(110)-oriented Sn2Pb3SeTe4 surface (space group I4/mmm), 6.3 Å film; HSE06; electron affinity (EA): 3.3 eV
monoclinic 1T'-WTe2; optB88-vdW; theoretical energy band gap: 0.0 eV [measured: WTe2 (1T', 6-layer polytype): band gap = 0.06 eV (quantum spin Hall monolayer on bilayer graphene/6H-SiC, scanning tunneling spectroscopy)]